First-principles data

Ni(tmeda)Cl adsorbed on Si-terminated NiSi2(111), tmeda: tetramethylethylenediamine by rev-vdW-DF2 => Ni-N bond length within the adsorbate 2.03 Å, Ni-Cl bond length within the adsorbate 2.48 Å
Ni(dmap) adsorbed on Al/Ni-terminated NiAl(110), dmap: 1-dimethylamino-2-propoxide by rev-vdW-DF2 => Ni-N bond length within the adsorbate 2.04 Å, longest C-N bond length within the adsorbate 1.49 Å